Simulation summary

C$_4$H$_4$N$_6$S$_4$Zn [P2$_1$2$_1$2$_1$, orthorhombic]
functional: r2SCAN+rVV10
electron mass parallel to the a-axis: 2.2 m_0
c-axis electron effective mass: 3.1 m_0
conduction-band effective mass along b: 6.1 m_0

sodium cadmium oxide Na$_6$CdO$_4$ [P4$_2$/nmc, tetragonal]
functional: r²SCAN
m$_e$* (∥ ab): 0.35 m_0
c-axis electron effective mass: 0.37 m_0

Ba$_2$Te$_2$S$_5$ [P$\bar{1}$, triclinic]
functional: r2SCAN+rVV10
conduction-band effective mass at 13° to the b direction: 0.91 m_0
electron effective mass at 14° from c*: 0.99 m_0
electron m* at 6° relative to the a axis: 5.6 m_0

Gd$_2$O$_2$BrCl [P4mm, tetragonal]
functional: r2SCAN+rVV10
m$_e$* (∥ ab): 2.3 m_0
c-axis electron effective mass: 18 m_0

C$_{32}$H$_{30}$Fe$_2$N$_4$O$_2$ [P$\bar{1}$, triclinic]
functional: r2SCAN+rVV10
electron m* at 4° relative to the a axis: 6.0 m_0
electron effective mass at 7° from [01$\bar{1}$]: 26 m_0

cesium potassium silver bromide CsKAgBr$_3$ [P2$_1$/m, monoclinic]
functional: r2SCAN+rVV10
conduction-band effective mass along b: 0.42 m_0
m$_e$* at 4° from c: 0.61 m_0
effective electron mass at 4° to the a* axis: 0.91 m_0

copper titanium sulfide Cu$_2$TiS$_3$ [Cmc2$_1$, orthorhombic]
functional: r²SCAN
c-axis electron effective mass: 0.90 m_0
electron mass parallel to the a-axis: 1.2 m_0
conduction-band effective mass along b: 1.3 m_0

calcium zinc arsenide CaZn$_2$As$_2$ [P$\bar{3}$m1, trigonal]
functional: r²SCAN
m$_e$* (∥ ab): 0.13 m_0
c-axis electron effective mass: 3.7 m_0